DFT results

[LDA] BrCl₃Cs₄I₄Sn₂ (C2/m, monoclinic): E_mix (ref. Cs₂SnCl₂I₂ and Cs₂SnBr₂I₂, both I4/mmm) = 1.243 meV atom⁻¹
[TM] BrClCs₂I₂Sn (C2/m, monoclinic) (remark: doubtful: it includes the strain energy of another functional's geometry): E_mix (ref. Cs₂SnCl₂I₂ and Cs₂SnBr₂I₂, both I4/mmm) = 2.288 meV atom⁻¹